First-principles data

We ran HSE on IrCuGaAl (space group #67) and found that its calculated energy gap is 0.0 eV. When Cs2SI4Br2 (space group #139) is calculated with r²SCAN, the calculated energy gap is 0.7 eV. We ran rVV10 on MgSbO2F (space group #11) (+2% uniaxial strain along [001], other dimensions held) and found that its calculated energy gap is 3.5 eV. When Mg2Sn2Se3Te (space group Cm) (-3% biaxial strain in the (100) plane) is calculated with HSE, the calculated energy gap is 0.5 eV. We ran HSE on Ag2HgSiSe2Te2 (space group #42) and found that its calculated energy gap is 0.6 eV. We ran HSE on Pb6S3SeTe2 (space group #12) (+3.6% shear strain between [010] and [100]) and found that its calculated energy gap is 0.8 eV. We ran HISS on Fr4Na4Te3Se (space group #107) (+3% uniaxial strain along [110], other dimensions held) and found that its calculated energy gap is 2.6 eV. When As2Se3 (space group #164) is calculated with HSE06+D3(BJ), the calculated energy gap is 0.8 eV. Measurements on As2Se3 (amorphous) find an optical gap of 1.76 eV (300 K, liquid quenched).